According to r²SCAN+rVV10, W(110)/Ta-terminated tungsten carbide-type TaN(10−11) has an ideal work of separation (W$_{sep}$) of 5.33 J m-2, a work of adhesion (limited to the metal's work of cohesion) of 5.33 J m-2, a contact angle of 68.7 deg and an equilibrium interface separation d$_{eq}$ of 2.24 Å.
According to r²SCAN+rVV10, Pnma IrSi(101) on Pm-3m Ni3Si(111) has a separation work of 3.85 J m-2, a shortest interatomic distance across the interface of 2.14 Å and a Φ(film) − Φ(substrate) of -0.0862 eV.
At the r²SCAN+rVV10 level, I-43m Li3NbO4(110) on Pn-3m Cu2O(110) shows a separation work of 1.12 J m-2, a shortest interatomic distance across the interface of 1.82 Å and a dipole-induced potential shift at the interface of -1.00 eV.
At the r²SCAN+rVV10 level, Pt(111) grown on PtAl(110), lattice match 2 shows a separation work of 3.90 J m-2, a shortest interatomic distance across the interface of 2.37 Å and a Φ(film) − Φ(substrate) of 1.12 eV.